| Formula | Space group | Case | Functional | Remark | Result |
|---|---|---|---|---|---|
| GaN | - | defect pair of Mn on the Ga site and a vacant N site, total spin moment of 4 μB in the +1 charge state and 5 μB in the 0 charge state, with a metastable structure in the +1 charge state | HISS | the carrier changes its orbital on the way; such barriers missed their lab check, and real ones can be far lower | classical capture barrier from the configuration-coordinate curves (electron capture at charge +1) 1.40 eV; Marcus capture barrier (electron capture at charge +1) 2.26 eV; Marcus capture barrier (hole capture at charge 0) 0.02 eV |
| CdTe | - | Ru on the Cd site, net magnetization 4 μB (q = 0), 3 μB (q = -1) | HSE06 | such barriers missed their lab check, and real ones can be far lower | classical capture barrier from the configuration-coordinate curves (electron capture at charge 0) 0.11 eV; Marcus capture barrier (electron capture at charge 0) 0.11 eV; classical capture barrier from the configuration-coordinate curves (hole capture at charge -1) 2.09 eV; Marcus capture barrier (hole capture at charge -1) 1.87 eV |
| HfZrO4 | Pc | N on O's site, on the O site with 2 Hf + 1 Zr neighbours at a mean 2.11 Å, net spin 1 μB at charge +2 and 0 μB at charge +1, in a metastable form at charge +2 | HSE06 | the host also self-traps holes; from an extrapolated curve; such barriers missed their lab check, and real ones can be far lower | classical capture barrier from the configuration-coordinate curves (hole capture at charge +1) 0.02 eV |
| zinc-blende Si0.5Ge0.5 | - | defect pair of P on the Si site and a vacant Si site, ordered alloy, total magnetic moment 2 μB for q = -1 and 1 μB for q = -2 | HSE06 | the same atoms are lower as another defect; the spin is unsure; from an extrapolated curve; such barriers missed their lab check, and real ones can be far lower | classical capture barrier from the configuration-coordinate curves (electron capture at charge -1) 0.03 eV; classical capture barrier from the configuration-coordinate curves (hole capture at charge -2) 0.80 eV |